First-principles data

Mo in P6/mmm, hexagonal; DFT (LDA); N(E) within ~0.2 eV of E<sub>F</sub>: 1.277 states/eV per atom; ⟨v<sub>F</sub>⟩: 4.337 10⁵ m/s; E − E<sub>bcc</sub>: 411.7 meV atom⁻¹
Ag3 Co3 Ga2 in Pmmm, orthorhombic; MACE-MPA-0 (machine-learned potential); lowest zone-center optical phonon frequency (negative if imaginary): 60.16 cm^-1
S1 Se3 Sn1 V1 in P3m1, trigonal; PBE+D3(BJ); magnetization M: 0.18 Bohr magnetons per atom
AlB2N3 in Cm; GW (G0W0 from PBE); theoretical bandgap: 4.17 eV
LuGa2AlO6 in Cm; SCAN (remark: doubtful: it includes the strain energy of another functional's geometry); ΔH<sub>f</sub>: -2.83 eV atom⁻¹
orthorhombic SiSe<sub>2</sub> in Ibam, orthorhombic, (001) in-plane biaxial strain of +1.5%; PBEsol+D3 (remark: doubtful: it relaxed to a cell whose proportions differ from the given one's by over 8%); directional harmonic mean hole mass ⟨1/m<sub>h</sub>*⟩⁻¹: 1.105 m0; E<sub>strain</sub>: 1.428 meV atom⁻¹; avg. in-plane stress (+ = tension): 0.566 GPa
Zn3AlGaO6 in R3m; DFT-PBE; theoretical bandgap: 1.20 eV
I1 Ta2 in C2/m, monoclinic; DFT-PBE; N(E) within ~0.2 eV of E<sub>F</sub>: 0.908 states/eV per atom; ⟨v<sub>F</sub>⟩: 3.548 10⁵ m/s